DFT results

PET-MAD-S 1.6 (machine-learned potential) predicts that wurtzite zinc(II) oxide (P6₃mc) (uniaxial strain ∥ [112̄0]: -1%) has an E(ε) − E(0) of 0.491 meV atom⁻¹ and an applied uniaxial stress (σ > 0 for tension) of -1.251 GPa.